DFT results

formula	system	method	remark	result
m-ZrO2 (111) slab in vacuum (P21/c, 6 cation layers)	yttrium doping in the second cation plane, 2 Y in place of Zr plus 1 O vacancy per 49 Å², bare surfaces	r²SCAN+rVV10	not checked against measurements; the k-mesh can miss a band edge	E_vac − E_VBM at the surface closest to the dopants 6.37 eV; ionization energy (IE) on the side opposite the dopants 7.11 eV; E_vac − E_CBM at the surface near the dopants 2.60 eV; χ (surface far from the dopants) 3.34 eV; calculated energy gap (counting any surface states) 3.76 eV
vacuum-separated Hf0.5Zr0.5O2 (001) slab containing 6 cation planes and constructed from the non-centrosymmetric orthorhombic structure (space group Pca2_1)	polar c axis, alternating Hf and Zr planes, 4 H2O adsorbed on each surface per 26 Å² cell, surfaces labeled by the as-cut polarization	r²SCAN+rVV10	not checked against measurements; the film left that phase as it relaxed, and what it became depends on the search; some molecules are loosely bound and turn easily; sensitive to the arrangement of H; the k-mesh can miss a band edge	ionization potential of the negatively polarized surface 6.77 eV; P− surface electron affinity 2.58 eV
m-HfO2 (111) slab in vacuum (P21/c, 6 cation layers)	bare, doped with 1 La for Hf and 1 interstitial H per 49 Å² cell, dopants in the middle layers	one-shot HSE06 on r²SCAN+rVV10 orbitals and geometries	not checked against measurements; the k-mesh can miss a band edge	E_vac − E_VBM at the surface with the higher E_vac 7.92 eV; lower of the two faces' vacuum levels minus the valence band edge energy 7.86 eV; E_vac − E_CBM at the surface with the higher vacuum level 2.21 eV; electron affinity (EA) on the lower-vacuum-level side 2.16 eV; calculated energy gap (counting any surface states) 5.70 eV
freestanding (111)-oriented cubic fluorite CeO2 (Fm-3m) film 5 cation layers thick	2 O adsorbed as peroxide per 51 Å² cell on each surface	one-shot HSE06 on r²SCAN+rVV10 orbitals and geometries	not checked against measurements; the k-mesh can miss a band edge	mean IE of the two faces 7.45 eV
vacuum-separated HfO2 (101) slab containing 8 cation planes and constructed from the non-centrosymmetric orthorhombic structure (space group Pca2_1)	bulk P along [001], HF surface density of 3 per 36 Å² on each of the two faces	one-shot HSE06 on r²SCAN+rVV10 orbitals and geometries	not checked against measurements; it may have no barrier to the lower form; sensitive to the arrangement of H; only metastable; the k-mesh can miss a band edge	ionization energy (IE) of the surface toward which the polarization points 6.04 eV; E_ea (positively polarised face) 1.07 eV